Calculated properties

We ran LAK on r²SCAN geometries on an O atom (bonded to 1 In and 2 Zn at 1.88 to 2.07 Å) in amorphous oxide with a metal composition of In:Ga:Zn = 1:3:2 (defect-free, quenched sample 8) (remark: such values missed their lab check; a learned potential made the glass) and found that its C_Q(¹⁷O) is 5.09 MHz.
When the Zr_La-V_O associate in hexagonal lanthanum(III) oxide (space group P-3m1) (charge -2, spin 3/2, on the O site with 4 La at a mean 2.39 Å, about C3v symmetry, nucleus: O with 1 Zr at 2.06 Å and 3 La at 2.41 to 2.61 Å, 2.61 Å from the atom with the most spin, mean of 3 alike) is calculated with r²SCAN on HSE06 geometries, the ¹⁷O NQCC is -1.21 MHz and the Voronoi spin population of the atom is 0.110 electrons.
We ran HISS + transition-state theory with a kT/h prefactor on an O vacancy near the interface of HfO2 on GaN(0001) (1.5 Å into the amorphous HfO2 from interface 2, the N face, (000-1), of GaN against HfO2, total charge +1, reaction: H in the O vacancy → the vacancy + H on a nearby anion) (remark: one path at one site in one model; not checked against measurements) and found that its log10 k_f (k_f in s⁻¹, ZPE-corrected) at 125 °C is -13.8, its log10 k_f (k_f in s⁻¹, ZPE-corrected) at 400 °C is -2.7, its log10 k_r (s⁻¹, ZPE-corrected, T = 125 °C) is 7.1 and its log10 k_r (s⁻¹, ZPE-corrected, T = 400 °C) is 9.7.
When anatase TiO2 co-doped with 1 La and 1 V on Ti sites per 16 formula units (lowest arrangement found, stress-free, space group P1, the ideal anatase cell's axes a ≤ b) is calculated with r²SCAN+rVV10 (remark: this method missed its lab check; the cell is polar, so this may be a frozen ferroelectric's response), the soft-mode wavenumber along a is 254 cm⁻¹, the soft-mode frequency along the b axis is 267 cm⁻¹, the polar soft-mode frequency ω_SM along c is 312 cm⁻¹, the a-axis soft-mode contribution normalized to the a-axis ionic dielectric constant is 0.30, the ratio of the soft-mode dielectric strength to the ionic permittivity along b is 0.24 and the relative contribution of the soft mode to the lattice dielectric constant along c is 0.14.
We ran RPBE//rev-vdW-DF2 on the reaction CHCHCCHCHCHCC* + O* → CHCHCCCHCHCC* + OH* on the Rh(100) surface and found that its transition-state energy relative to the separately adsorbed reactants is 1.37 eV.
We ran r²SCAN-D4/SMD//B3LYP-D4 on the aqueous oxidation of the Si-B bond of SiH2(OH)-BH3⁻ (a cluster model of boron-doped silicon) by H2O2 with HF (3 further explicit waters, etchant at 1 mol/L, its parts already together, one-step oxidation) (remark: this method missed its lab check; another of the molecules may react from a side branch more easily; B3LYP-D4 and ωB97M-V disagree, so the saddle may be misplaced) and found that its Δ‡G at 25 °C (greatest increase from the reactants or any preceding local minimum) is 67.1 kJ/mol and its lg(k/s⁻¹) per bond from Eyring theory at 25 °C and c(preassociated etchant) = 1 mol/L is 1.0.
We ran HSE06-D3(BJ)//r²SCAN+rVV10 on the reaction Si* + 2 In(CH3)3(g) → [2 In in Si's place, with 2 CH3 adsorbed]* + Si(CH3)4(g) at a top Si atom (originally bonded to 4 O) on a-SiO2 with 1.4 free OH/nm² (1.45 nm² cell) (remark: not checked against measurements; a state may be metastable; another Si also takes a fifth neighbour, which the equation doesn't show; one patch of a glass that a learned potential made; the site is in a strained three-membered ring; the surface is metastable, as it has a lower form) and found that its conversion-step reaction energy (negative = exothermic) is -1.88 eV.
When NaCl-type MgO supercell (16 f.u.) with 1 Al and 1 Li substituting for Mg (lowest arrangement found, stress-free, space group I4/mmm) is calculated with r²SCAN+rVV10 (remark: not checked against measurements), the maximum displacement of oxygen atoms from their ideal sites is 0.18 Å.